Calculated properties

HSE06 run on Ti3MoRh [Cmcm], (001) surface, 8.8 Å film (remark: doubtful: it includes the strain energy of another functional's geometry) finished: surface energy = 2.29 J m-2
SG4 run on PdPb2 [I4/mcm] finished: mean density of states in a window of roughly ±0.2 eV centred on EF = 0.506 states/eV per atom
PBEsol run on chalcopyrite CuAlSe2 [I-42d], Ta-on-Cu substitution (Ta_Cu), 1 in every 8 substituted finished: calculated width of the largest electronic gap close to EF = 0.507 eV, calculated E_gap (HOMO-LUMO) = 0.000 eV; vs lab value: undoped CuAlSe2 (chalcopyrite, I-42d): band gap 2.67 eV (298 K)
mBEEF run on ScZrIrAg [F-43m], neutral Ag-on-Zr antisite defect (Ag_Zr), 32-atom host supercell finished: mean density of states in a window of roughly ±0.4 eV centred on EF = 0.634 states/eV per atom
HISS run on Ca2AlF8, (100)-cut slab, around 13 Å in thickness, indices relative to the ordered structure's axes, outermost Ca exchanged for Mg finished: mean density of states in a window of roughly ±0.2 eV centred on EF = 0.443 states/eV per atom
PET-OMAD-S (machine-learned potential) run on ZrPt6Zn5 [Cmmm], (010) surface, 12.0 Å film finished: surface energy = 1.61 J m-2
HSE06 run on Ir2W2PO9 [Pm], middle dopant pair finished: mean density of states in a window of roughly ±0.4 eV centred on EF = 0.206 states/eV per atom
HSE06 run on MnCo5 [P4/mmm], (110) surface, 3.4 Å film (remark: doubtful) finished: WF = 3.92 eV
PBEsol run on Ta2FeB2 [P4/mbm] finished: mean density of states in a window of roughly ±0.4 eV centred on EF = 0.467 states/eV per atom, near-EF spin polarization = 39.56 %, largest atomic spin magnetic moment = 1.543 μ_B
r2SCAN+rVV10 run on 2H-GaS, Al-on-Ga substitution (Al_Ga), 1 in every 16 substituted finished: calculated width of the largest electronic gap close to EF = 1.852 eV, calculated E_gap (HOMO-LUMO) = 1.852 eV; vs lab value: undoped GaS (P63/mmc): band gap 2.5 eV
BEEF-vdW run on Ag7In3 [C2/m], (100) slab, 14.6 Å slab finished: WF = 4.34 eV
evGW@r2SCAN run on InGaAl3Sb5 [P1] finished: calculated width of the largest electronic gap close to EF = 1.521 eV, calculated E_gap (HOMO-LUMO) = 1.521 eV
LDA run on Sc2BiSbO8 [Immm] finished: energy relative to the composition-weighted average of ScBiO4 and ScSbO4 in their Cmmm forms = 1.623 meV per atom
BEEF-vdW run on SrPdSb [P63/mmc], (11-20) surface, 11.2 Å film finished: mean density of states in a window of roughly ±0.4 eV centred on EF = 0.812 states/eV per atom
PBEsol run on Zn7S3Se4 [R3m], Cl-on-Se substitution (Cl_Se) (site 2 of 4), 1 in every 12 substituted finished: calculated width of the largest electronic gap close to EF = 1.132 eV, calculated E_gap (HOMO-LUMO) = 0.000 eV
HSE06 run on TiTaWAl [P4mm], (110) slab, 9.2 Å slab finished: WF = 4.93 eV